Computed values

At the HSE06 level, SrCu₂Se₂ (P-3m1, No. 164) shows a formation enthalpy of -1.0 eV atom⁻¹. At the rSCAN level, Au3TaS4 (P-43m) (remark: doubtful: it includes the strain energy of another functional's geometry) shows a formation enthalpy of -0.4 eV atom⁻¹. At the r2SCAN level, AgCuGa₂Te₃Se (P1, No. 1) shows a formation enthalpy of -0.4 eV atom⁻¹. At the r2SCAN+rVV10 level, a sheet of SrGe₂I₆ (C2/m, No. 12) (1-layer slab) shows a formation enthalpy of -1.0 eV atom⁻¹. According to MACE-MPA-0 (machine-learned potential), CrFePt₆ (P4/mmm, No. 123) has a formation enthalpy of -0.2 eV atom⁻¹. According to PET-MAD-S 1.6 (machine-learned potential), SnTe5 (P2/m) has a formation enthalpy of -0.1 eV atom⁻¹. According to r2SCAN, Sr₂ZrTaO₆ (Fm-3m, No. 225) has a formation enthalpy of -3.3 eV atom⁻¹. According to rev-vdW-DF2, Cd3Hg5O8 (P1) has a formation enthalpy of -0.7 eV atom⁻¹.